DFT results

DFT (r2SCAN) run on Ba5In2Sn (space group I4/mcm, No. 140) finished: Drude plasma frequency = 1.63 eV, root-mean-square Fermi velocity = 3.08 ×10⁵ m/s, product of resistivity and mean free path = 61.5 ×10⁻¹⁶ Ω m², ω_p,min = 0.94 eV, ω_p,max = 1.88 eV, ρ_0λ along the best axis = 46.4 ×10⁻¹⁶ Ω m²
DFT (r2SCAN) run on CaCuSb (space group P6_3/mmc, No. 194) finished: Drude plasma frequency = 0.39 eV, root-mean-square Fermi velocity = 2.75 ×10⁵ m/s, ω_p,min = 0.23 eV, ω_p,max = 0.44 eV, ρ_0λ along the best axis = 891 ×10⁻¹⁶ Ω m²
DFT (r2SCAN) run on Ta2Ir3B5 (space group Imm2, No. 44) finished: Drude plasma frequency = 4.10 eV, root-mean-square Fermi velocity = 5.31 ×10⁵ m/s, product of resistivity and mean free path = 16.5 ×10⁻¹⁶ Ω m², ω_p,min = 2.50 eV, ω_p,max = 5.30 eV, ρ_0λ along the best axis = 9.84 ×10⁻¹⁶ Ω m²
DFT (r2SCAN) run on Ti3Mn3SiAs2 (space group P-62m, No. 189) finished: Drude plasma frequency = 2.32 eV, root-mean-square Fermi velocity = 2.60 ×10⁵ m/s, product of resistivity and mean free path = 24.8 ×10⁻¹⁶ Ω m², ω_p,min = 1.99 eV, ω_p,max = 2.87 eV, ρ_0λ along the best axis = 16.8 ×10⁻¹⁶ Ω m²
r²SCAN+rVV10 run on KCuZrTeS2 (space group Cmcm, No. 63) finished: Drude plasma frequency = 0.46 eV, root-mean-square Fermi velocity = 2.06 ×10⁵ m/s, product of resistivity and mean free path = 551 ×10⁻¹⁶ Ω m², ω_p,min = 0.06 eV, ω_p,max = 0.69 eV, ρ_0λ along the best axis = 253 ×10⁻¹⁶ Ω m²
DFT (r2SCAN) run on HfPd5Cu2 (space group I4/mmm) finished: Drude plasma frequency = 2.90 eV, root-mean-square Fermi velocity = 5.66 ×10⁵ m/s, product of resistivity and mean free path = 38.3 ×10⁻¹⁶ Ω m², ω_p,min = 2.66 eV, ω_p,max = 3.34 eV, ρ_0λ along the best axis = 32.5 ×10⁻¹⁶ Ω m²
DFT (r2SCAN) run on Y2PdAg (space group P4/mmm, No. 123) finished: Drude plasma frequency = 5.77 eV, root-mean-square Fermi velocity = 6.31 ×10⁵ m/s, product of resistivity and mean free path = 9.66 ×10⁻¹⁶ Ω m², ω_p,min = 5.69 eV, ω_p,max = 5.81 eV, ρ_0λ along the best axis = 9.50 ×10⁻¹⁶ Ω m²
DFT (r2SCAN) run on NaPtF6 (space group R-3, No. 148) finished: Drude plasma frequency = 0.33 eV, root-mean-square Fermi velocity = 0.53 ×10⁵ m/s, product of resistivity and mean free path = 252 ×10⁻¹⁶ Ω m², ω_p,min = 0.33 eV, ω_p,max = 0.34 eV, ρ_0λ along the best axis = 243 ×10⁻¹⁶ Ω m²
r²SCAN+rVV10 run on La8GeAs3Se4 (space group R-3m, No. 166) finished: Drude plasma frequency = 3.80 eV, root-mean-square Fermi velocity = 6.86 ×10⁵ m/s, product of resistivity and mean free path = 23.9 ×10⁻¹⁶ Ω m², ω_p,min = 3.77 eV, ω_p,max = 3.81 eV, ρ_0λ along the best axis = 23.8 ×10⁻¹⁶ Ω m²
DFT (r2SCAN) run on Sc2IrPtGa4 (space group Amm2) finished: Drude plasma frequency = 4.43 eV, root-mean-square Fermi velocity = 5.08 ×10⁵ m/s, product of resistivity and mean free path = 13.6 ×10⁻¹⁶ Ω m², ω_p,min = 3.84 eV, ω_p,max = 5.13 eV, ρ_0λ along the best axis = 10.3 ×10⁻¹⁶ Ω m²
DFT (r2SCAN) run on Zr2AuGa2 (space group P4/mbm, No. 127) finished: Drude plasma frequency = 2.56 eV, root-mean-square Fermi velocity = 4.08 ×10⁵ m/s, product of resistivity and mean free path = 31.4 ×10⁻¹⁶ Ω m², ω_p,min = 1.83 eV, ω_p,max = 3.59 eV, ρ_0λ along the best axis = 15.9 ×10⁻¹⁶ Ω m²
DFT (r2SCAN) run on Fe6RhPd (space group Cmmm, No. 65) finished: Drude plasma frequency = 5.25 eV, root-mean-square Fermi velocity = 4.73 ×10⁵ m/s, product of resistivity and mean free path = 12.6 ×10⁻¹⁶ Ω m², ω_p,min = 5.18 eV, ω_p,max = 5.29 eV, ρ_0λ along the best axis = 10.9 ×10⁻¹⁶ Ω m²
DFT (r2SCAN) run on La3Ru2Si4 (space group C2/m) finished: Drude plasma frequency = 2.61 eV, root-mean-square Fermi velocity = 3.09 ×10⁵ m/s, product of resistivity and mean free path = 23.9 ×10⁻¹⁶ Ω m², ω_p,min = 1.98 eV, ω_p,max = 2.95 eV, ρ_0λ along the best axis = 19.4 ×10⁻¹⁶ Ω m²
DFT (r2SCAN) run on Sr2NiPt4Sb3 (space group P-4m2, No. 115) finished: Drude plasma frequency = 3.69 eV, root-mean-square Fermi velocity = 4.67 ×10⁵ m/s, product of resistivity and mean free path = 19.2 ×10⁻¹⁶ Ω m², ω_p,min = 2.40 eV, ω_p,max = 4.18 eV, ρ_0λ along the best axis = 15.2 ×10⁻¹⁶ Ω m²
DFT (r2SCAN) run on La4NiGe2 (space group P2_1/m, No. 11) finished: Drude plasma frequency = 1.44 eV, root-mean-square Fermi velocity = 2.21 ×10⁵ m/s, product of resistivity and mean free path = 56.7 ×10⁻¹⁶ Ω m², ω_p,min = 1.12 eV, ω_p,max = 1.57 eV, ρ_0λ along the best axis = 47.4 ×10⁻¹⁶ Ω m²
DFT (r2SCAN) run on Y4Au3In (space group P4/mmm, No. 123) finished: Drude plasma frequency = 3.98 eV, root-mean-square Fermi velocity = 5.24 ×10⁵ m/s, product of resistivity and mean free path = 17.4 ×10⁻¹⁶ Ω m², ω_p,min = 3.76 eV, ω_p,max = 4.09 eV, ρ_0λ along the best axis = 16.8 ×10⁻¹⁶ Ω m²
DFT (r2SCAN) run on Nb8Mo (space group I4/mmm, No. 139) finished: Drude plasma frequency = 7.20 eV, root-mean-square Fermi velocity = 5.27 ×10⁵ m/s, product of resistivity and mean free path = 5.42 ×10⁻¹⁶ Ω m², ω_p,min = 6.74 eV, ω_p,max = 8.03 eV, ρ_0λ along the best axis = 4.29 ×10⁻¹⁶ Ω m²
DFT (r2SCAN) run on LaNiAsN (space group P4/nmm, No. 129) finished: Drude plasma frequency = 3.28 eV, root-mean-square Fermi velocity = 4.43 ×10⁵ m/s, product of resistivity and mean free path = 21.0 ×10⁻¹⁶ Ω m², ω_p,min = 2.13 eV, ω_p,max = 3.73 eV, ρ_0λ along the best axis = 16.9 ×10⁻¹⁶ Ω m²
DFT (r2SCAN) run on MgAg2ZnGa (space group P3m1, No. 156) finished: Drude plasma frequency = 6.56 eV, root-mean-square Fermi velocity = 11.0 ×10⁵ m/s, product of resistivity and mean free path = 12.9 ×10⁻¹⁶ Ω m², ω_p,min = 6.51 eV, ω_p,max = 6.66 eV, ρ_0λ along the best axis = 12.2 ×10⁻¹⁶ Ω m²
r²SCAN+rVV10 run on La6MnBi2 (space group P-62m, No. 189) finished: Drude plasma frequency = 1.65 eV, root-mean-square Fermi velocity = 2.34 ×10⁵ m/s, product of resistivity and mean free path = 46.9 ×10⁻¹⁶ Ω m², ω_p,min = 1.44 eV, ω_p,max = 2.02 eV, ρ_0λ along the best axis = 31.4 ×10⁻¹⁶ Ω m²
DFT (r2SCAN) run on Y2WCrSi2C (space group Cm, No. 8) finished: Drude plasma frequency = 2.38 eV, root-mean-square Fermi velocity = 3.73 ×10⁵ m/s, product of resistivity and mean free path = 33.4 ×10⁻¹⁶ Ω m², ω_p,min = 1.92 eV, ω_p,max = 2.87 eV, ρ_0λ along the best axis = 22.7 ×10⁻¹⁶ Ω m²
DFT (r2SCAN) run on Ta2MoGa (space group P4/mmm, No. 123) finished: Drude plasma frequency = 4.41 eV, root-mean-square Fermi velocity = 4.43 ×10⁵ m/s, product of resistivity and mean free path = 12.4 ×10⁻¹⁶ Ω m², ω_p,min = 4.01 eV, ω_p,max = 4.60 eV, ρ_0λ along the best axis = 11.7 ×10⁻¹⁶ Ω m²
r²SCAN+rVV10 run on Ba4Sb2F (space group I4/mmm, No. 139) finished: Drude plasma frequency = 2.18 eV, root-mean-square Fermi velocity = 3.06 ×10⁵ m/s, product of resistivity and mean free path = 36.6 ×10⁻¹⁶ Ω m², ω_p,min = 1.62 eV, ω_p,max = 2.41 eV, ρ_0λ along the best axis = 31.5 ×10⁻¹⁶ Ω m²
DFT (r2SCAN) run on Th2Cd3Sn3 (space group Pmmm, No. 47) finished: Drude plasma frequency = 4.97 eV, root-mean-square Fermi velocity = 6.85 ×10⁵ m/s, product of resistivity and mean free path = 14.8 ×10⁻¹⁶ Ω m², ω_p,min = 4.73 eV, ω_p,max = 5.23 eV, ρ_0λ along the best axis = 13.4 ×10⁻¹⁶ Ω m²
r²SCAN+rVV10 run on Ca6AuSb2 (space group P-62m, No. 189) finished: Drude plasma frequency = 1.65 eV, root-mean-square Fermi velocity = 5.00 ×10⁵ m/s, product of resistivity and mean free path = 100 ×10⁻¹⁶ Ω m², ω_p,min = 0.45 eV, ω_p,max = 2.78 eV, ρ_0λ along the best axis = 37.4 ×10⁻¹⁶ Ω m²
DFT (r2SCAN) run on Sc6CS2 (space group P2_1/c, No. 14) finished: Drude plasma frequency = 1.75 eV, root-mean-square Fermi velocity = 1.68 ×10⁵ m/s, product of resistivity and mean free path = 29.1 ×10⁻¹⁶ Ω m², ω_p,min = 1.44 eV, ω_p,max = 1.92 eV, ρ_0λ along the best axis = 24.8 ×10⁻¹⁶ Ω m²
DFT (r2SCAN) run on TiPd4Zn2In (space group P4/mmm, No. 123) finished: Drude plasma frequency = 4.89 eV, root-mean-square Fermi velocity = 5.33 ×10⁵ m/s, product of resistivity and mean free path = 11.7 ×10⁻¹⁶ Ω m², ω_p,min = 3.81 eV, ω_p,max = 5.35 eV, ρ_0λ along the best axis = 9.83 ×10⁻¹⁶ Ω m²
DFT (r2SCAN) run on ScZrSn2 (space group P2/c, No. 13) finished: Drude plasma frequency = 1.80 eV, root-mean-square Fermi velocity = 3.17 ×10⁵ m/s, product of resistivity and mean free path = 50.6 ×10⁻¹⁶ Ω m², ω_p,min = 1.73 eV, ω_p,max = 1.88 eV, ρ_0λ along the best axis = 45.6 ×10⁻¹⁶ Ω m²
DFT (r2SCAN) run on Sc3Ir2Pd (space group P4/mmm) finished: Drude plasma frequency = 4.74 eV, root-mean-square Fermi velocity = 6.24 ×10⁵ m/s, product of resistivity and mean free path = 15.0 ×10⁻¹⁶ Ω m², ω_p,min = 3.30 eV, ω_p,max = 6.76 eV, ρ_0λ along the best axis = 8.05 ×10⁻¹⁶ Ω m²
DFT (r2SCAN) run on CaCrRhP2 (space group I-4m2, No. 119) finished: Drude plasma frequency = 2.16 eV, root-mean-square Fermi velocity = 2.67 ×10⁵ m/s, product of resistivity and mean free path = 31.0 ×10⁻¹⁶ Ω m², ω_p,min = 1.66 eV, ω_p,max = 2.37 eV, ρ_0λ along the best axis = 24.8 ×10⁻¹⁶ Ω m²
DFT (r2SCAN) run on MgRhIr2 (space group Imma, No. 74) finished: Drude plasma frequency = 6.48 eV, root-mean-square Fermi velocity = 5.61 ×10⁵ m/s, product of resistivity and mean free path = 7.09 ×10⁻¹⁶ Ω m², ω_p,min = 5.71 eV, ω_p,max = 7.67 eV, ρ_0λ along the best axis = 5.43 ×10⁻¹⁶ Ω m²
DFT (r2SCAN) run on CaAg4Sb2 (space group R-3m) finished: Drude plasma frequency = 2.56 eV, root-mean-square Fermi velocity = 6.53 ×10⁵ m/s, product of resistivity and mean free path = 52.2 ×10⁻¹⁶ Ω m², ω_p,min = 2.47 eV, ω_p,max = 2.61 eV, ρ_0λ along the best axis = 50.9 ×10⁻¹⁶ Ω m²